First-principles data

Crystal & Symmetry & System & Functional & Remark & Vertical emission energy for radiative electron capture at charge state 0 [eV] \\
\hline
monoclinic HfO$_2$ & P2$_1$/c & Co-for-Hf substitution, total spin moment of 5 μB in the 0 charge state and 4 μB in the -1 charge state & DFT-r2SCAN & the same atoms are lower as another defect; the spin is unsure; such energies were too low in their lab check & 3.36 \\